DFT results

crystal, space group, system, functional, result
baddeleyite-type HfO₂, -, "N–Cu complex (N_O–Cuᵢ), charge state 0, at the O site coordinated by 4 Hf at 2.14–2.25 Å", r²SCAN, "QTAIM charge of a single Hf atom 2.2 Å away from the defect centre 2.57 e; average Bader charge of 2 Hf atoms 2.3 Å from the defect center 2.59 e; Bader charge of one O atom 2.4 Å from the defect center (lower value of the 2 types at that distance) -1.37 e; Bader charge on a single O atom at 2.4 Å from the defect centre, the higher of 2 distinct values there -1.30 e; average Bader charge of 2 O atoms 2.6 Å from the defect center -1.33 e; QTAIM charge of a single O atom 2.8 Å away from the defect centre -1.28 e"
bare Pd(111), -, "Hf atom (bonded to 4 N, and to 2 Pd of the surface) of intact adsorbed Hf(NMe2)4, coverage 0.95 per nm²", r²SCAN on r²SCAN+rVV10 geometries, ground-state Bader charge of Hf 2.28 e; Bader charge of Hf with the core hole (hole charge included) 2.17 e; Bader electrons gained by the adsorbate upon core-hole creation (overestimates the charge transfer) 0.89
Ti₂CN, I4₁/amd, "Hf on the Ti site, ordered alloy", r²SCAN, QTAIM atomic charge q(Hf) 2.11 e; magnetic moment on the Hf atom 0 μB; relaxation volume ΔV_rel 5.2 Å³; shortest Hf-N interatomic distance 2.18 Å; shortest Hf-C interatomic distance 2.19 Å
Al₂Au, Fm-3m, Hf on the Al site, r²SCAN, QTAIM atomic charge q(Hf) 1.74 e; magnetic moment on the Hf atom 0 μB; relaxation volume ΔV_rel 9.0 Å³; shortest Hf-Au interatomic distance 2.67 Å; shortest Hf-Al interatomic distance 3.05 Å